{"formula": "Fm-3m Pt(111) on Pnma BiCuS2(001)", "xc": "r2SCAN+rVV10", "remark": "this method failed a lab check: work of separation", "separation work [J/m^2]": 1.40}
{"formula": "P63/mmc MoTe2(0001) on P-4m2 AlInAs2(001) [zincblende (100)]", "xc": "r2SCAN+rVV10 with HSE06 band edges", "E_v(MoTe2) - E_v(AlInAs2) [eV]": -0.485, "E_c(MoTe2) - E_c(AlInAs2) [eV]": -0.674}
{"formula": "Zr9S2 (001)/TiTe2 (0001) stack", "xc": "r2SCAN+rVV10", "separation work [J/m^2]": 1.87, "shortest interfacial contact distance [angstrom]": 2.80, "junction contact potential [eV]": -1.37}
{"formula": "monolayer ZrS2 on a graphite electrode", "xc": "r2SCAN+rVV10 with HSE06 band edges", "remark": "this method failed a lab check: a barrier's change between two contacts, against spectra", "Schottky barrier Φ_n [eV]": 0.253, "Schottky barrier Φ_p [eV]": 1.73}
{"formula": "C2/c Al2Ge2O7(110) on Pm-3m CsPbBr3(110)", "xc": "r2SCAN+rVV10", "separation work [J/m^2]": 0.681, "shortest interfacial contact distance [angstrom]": 2.23, "interface dipole Δ [eV]": -0.321}
{"formula": "SrZn2As2 (10-11)/Ge (110) stack, coincidence cell 3", "xc": "r2SCAN+rVV10", "separation work [J/m^2]": 0.707, "shortest interfacial contact distance [angstrom]": 2.41, "interface dipole Δ [eV]": -1.24}
{"formula": "RuO2 (110) on a Cu2CdSiS4 (010) substrate", "xc": "r2SCAN+rVV10 with HSE06 band edges", "remark": "this method failed a lab check: a barrier's change between two metals on one substrate", "Schottky barrier Φ_n [eV]": 1.54, "Schottky barrier Φ_p [eV]": 0.818}
{"formula": "TiTe5", "sg": "Cmcm, No. 63", "xc": "r2SCAN+rVV10", "bulk modulus K [GPa]": 26}